First-principles data

| Formula | Symmetry | System | Method | Remark | Result |
|---|---|---|---|---|---|
| low-density amorphous InGaZnO4 (5.53 g/cm³) | - | Ga atom (with a share of the trapped electrons; neighbours O at 1.86, 1.87 and 1.88 Å; nearest metal Ga at 2.40 Å; 2.53 Å from the defect) at an O vacancy holding one H (charge -1; as H on metal; the missing O was bonded to 1 In and 2 Ga; nearest metals Ga at 1.6 Å, In at 2.1 Å, Ga at 2.5 Å, Zn at 3.4 Å and In at 3.5 Å) | HSE06 ΔSCF on r2SCAN geometries | not checked against measurements; a learned potential made the glass; metals trap two of the electrons, and in HSE06 such forms are almost never as stable as charge +1; includes a lasting rearrangement of the glass; without the cell's charged background, about 0.2 eV higher per unit of positive charge | ΔBE(Ga 2p) relative to the Ga mean in the defect-free film -0.73 eV |
| beta-gallium oxide | C2/m | F–vacancy defect pair (F_O–V_Ga), charge -2, on the Ga site with 4 O at 1.84 to 1.87 Å, the Ga site with 4 O at 1.84 to 1.87 Å, the Ga site with 4 O at 1.84 to 1.87 Å and the O site with 3 Ga at 1.84 to 1.94 Å, atom: Ga with 6 O at 1.92 to 2.04 Å, part of the defect | r2SCAN ΔSCF | such values missed their lab check, which had only other elements | Ga 2p core-level shift with respect to the site-averaged pristine bulk value -0.82 eV; initial-state contribution to the Ga 2p core-level shift relative to the average over Ga sites in the perfect crystal -0.85 eV; final-state contribution to the Ga 2p core-level shift relative to the average over Ga sites in the perfect crystal 0.03 eV |
| amorphous In-Ga-O with In:Ga = 1:5 | - | Ga atom (with a share of the trapped electrons; neighbours O at 1.88, 1.91 and 2.11 Å; nearest metal Ga at 2.44 Å; 1.47 Å from the defect) at an O vacancy (charge 0; the missing O was bonded to 3 Ga; nearest metals Ga at 1.5 Å, Ga at 1.8 Å, Ga at 2.1 Å, Ga at 3.2 Å and Ga at 3.5 Å) | LAK ΔSCF on r2SCAN geometries | not checked against measurements; a learned potential made the glass | ΔBE(Ga 2p) relative to the Ga mean in the defect-free film -0.39 eV |